crystal & symmetry & case & functional & remark & electron affinity χ [eV] \\
\hline
Rb$_{2}$TeBr$_{4}$I$_{2}$ (101) surface & #87 & 19.1 Å film & GGA-PBEsol & - & 4.1 \\
ZnPdF$_{6}$ (11-20) surface & #148 & 5.0 Å film & HISS & - & 6.8 \\
RuKO$_{3}$ (010) surface & #14 & 8.2 Å film & GGA-PBEsol & - & 4.1 \\
In$_{2}$S (10-10) surface & #157 & 5.7 Å film & HSE & - & 3.3 \\
RhNaRb$_{2}$Cl$_{6}$ (10-10) surface & #164 & 18.0 Å film & GGA-PBEsol & - & 3.5 \\
MgKSbCl$_{6}$ (11-20) surface & #149 & 6.7 Å film & SCAN+rVV10 & - & 3.4 \\
BiCuS$_{2}$ (11-20) surface & #166 & 6.3 Å film & r²SCAN & - & 4.5 \\
LuCsTe$_{2}$ (11-20) surface & #194 & 4.4 Å film & GGA-PBEsol & - & 2.7 \\
CdAs$_{2}$ (001) surface & #92 & 20.6 Å film & HISS & - & 3.1 \\
ordered Mg$_{0.5}$Zn$_{0.5}$O (100) surface & #129 & 7.5 Å film & GGA-PBEsol & - & 3.9 \\
AuPS$_{2}$ & #6 & two-dimensional crystal, 2 layers & r2SCAN+D3(BJ) & doubtful & 4.0 \\
GaAuS$_{2}$ (010) surface & #9 & 16.8 Å film & GGA-PBEsol & - & 4.3 \\